DFT results

[r2SCAN+rVV10] BaPb2Bi2Sb2 (R-3m): volumetric mass density = 7.97 g cm⁻³, signed distance to the hull of all other phases (positive above) = 3 meV/atom, cohesion energy = 3.15 eV/atom, N(EF) = 0.03 per eV per atom
[DFT-r2SCAN] Heusler LaAu2In (Fm-3m): volumetric mass density = 11.52 g cm⁻³, signed distance to the hull of all other phases (positive above) = 21 meV/atom, cohesion energy = 4.06 eV/atom, N(EF) = 0.44 per eV per atom
[DFT-r2SCAN] L21 YPd2In: volumetric mass density = 8.99 g cm⁻³, signed distance to the hull of all other phases (positive above) = 10 meV/atom, cohesion energy = 4.55 eV/atom, N(EF) = 0.48 per eV per atom
[DFT-r2SCAN] CaPd2Au (P4/mmm): volumetric mass density = 10.59 g cm⁻³, signed distance to the hull of all other phases (positive above) = 8 meV/atom, cohesion energy = 4.06 eV/atom, N(EF) = 0.29 per eV per atom
[r2SCAN+rVV10] NbSeS2 (P-1): volumetric mass density = 4.87 g cm⁻³, signed distance to the hull of all other phases (positive above) = 35 meV/atom, cohesion energy = 4.79 eV/atom
[DFT-PBEsol] Zr6TcAs2 (P-62m): volumetric mass density = 7.60 g cm⁻³, N(EF) = 0.96 per eV per atom
[DFT-r2SCAN] Pb2Si5N8 (Pmn21): volumetric mass density = 5.98 g cm⁻³, signed distance to the hull of all other phases (positive above) = 73 meV/atom, cohesion energy = 5.41 eV/atom
[r2SCAN+rVV10] ordered NaBr0.5Cl2.5 (C2/m): volumetric mass density = 2.34 g cm⁻³, signed distance to the hull of all other phases (positive above) = 51 meV/atom, cohesion energy = 2.40 eV/atom
[DFT-r2SCAN] ZnAl2Te4 (I-4): volumetric mass density = 4.81 g cm⁻³, signed distance to the hull of all other phases (positive above) = -15 meV/atom, cohesion energy = 3.11 eV/atom [measured: density = 4.95 g/cm³ (defect chalcopyrite, structure uncertain)]
[r2SCAN+rVV10] Y4Nb3VO16 (P-4): volumetric mass density = 5.37 g cm⁻³, cohesion energy = 7.14 eV/atom
[DFT-r2SCAN] HgIn (R-3m): volumetric mass density = 10.12 g cm⁻³, signed distance to the hull of all other phases (positive above) = 0 meV/atom, cohesion energy = 1.45 eV/atom, N(EF) = 0.43 per eV per atom
[r2SCAN+rVV10] KScS2 (R-3m): volumetric mass density = 2.71 g cm⁻³, signed distance to the hull of all other phases (positive above) = -102 meV/atom, cohesion energy = 4.88 eV/atom
[r2SCAN+rVV10] Hg4I (P6/mmm): volumetric mass density = 9.60 g cm⁻³, cohesion energy = 0.93 eV/atom, N(EF) = 0.18 per eV per atom
[DFT-r2SCAN] La2TaON3 (I4mm): volumetric mass density = 8.21 g cm⁻³, cohesion energy = 6.83 eV/atom
[DFT-r2SCAN] thorium dicarbide (ThC2) (I4/mmm): volumetric mass density = 9.19 g cm⁻³, cohesion energy = 7.41 eV/atom, N(EF) = 0.433 per eV per atom [measured: ThC2 (monoclinic, C2/c): density = 8.96 g/cm³, cohesive energy = 7.35 eV per atom (atomization energy from thermochemical data at 298 K)]
[r2SCAN+rVV10] NiAs-type scandium monotelluride: volumetric mass density = 5.66 g cm⁻³, cohesion energy = 4.72 eV/atom, N(EF) = 0.68 per eV per atom [measured: density = 5.65 g/cm³ (hexagonal, 298 K)]